DFT results

r2SCAN ΔSCF on r2SCAN+rVV10 geometries run on bare Co(0001), surface Co atom (bonded to 9 Co, and to C of the adsorbate; 0.1 Å above the adsorbate-free surface's top heavy atom; one of 3 alike) beside reacted ZnMe2 (split into CH3Zn (on Co) and CH3 (on Co)), coverage 1.19 per nm² (remark: its lab check passed, but had no case like this; other products may be lower; about the mean of a spin-split line) finished: Co 2p3/2 binding energy shift relative to the substrate peak = -0.06 eV, initial-state Co 2p3/2 chemical shift referenced to the substrate signal = -0.11 eV, final-state term of ΔEB(Co 2p3/2) relative to the substrate peak = 0.05 eV